compound & symmetry & method & lowest zone-centre optic mode frequency (negative when imaginary) [cm^-1] \\
\hline
rhombohedral Cd$_3$ZnSTe$_3$ & R3m & DFT (r2SCAN) & 25.00 \\